Within rSCAN, wurtzite gallium monophosphide(11-20) surface (9.6 Å slab) (remark: doubtful: it includes the strain energy of another functional's geometry) is found to have a surface energy of 0.8 J/m^2. In experiments on GaP (zinc-blende, F-43m), the surface energy is 1.9 J/m² ((110) face).